First-principles data

PBEsol run on Ca2MnS3 (C2/m, no. 12) (remark: doubtful) finished: hole mass (harmonic mean over directions) = 0.978 m_e
rev-vdW-DF2 run on WVSTe3 (P3m1, no. 156), ISPIN = 1 finished: volume = 23.2 Å³ per atom
DD-RSH-CAM run on BaSrCa4P2As2 (I4mm, no. 107) finished: calculated smallest direct gap = 2.691 eV
RS-DDH run on C16H11BrO (P1) finished: calculated smallest direct gap = 4.066 eV
PBEsol run on R-diniobium pentoxide, +2.4% uniaxial deformation along [001] (remark: doubtful) finished: hole mass (harmonic mean over directions) = 1.998 m_e
LDA run on La3S4 (I-43d, no. 220) finished: density of states within about 0.4 eV of the Fermi level = 0.645 states/eV per atom
r²SCAN run on YAlO2S (P4mm, no. 99), -2.4% (001) biaxial strain finished: volume = 14.1 Å³ per atom
HSE06+D3 run on C8H26Al2N4 (P-1, no. 2), P = 1.5 GPa finished: volume = 7.5 Å³ per atom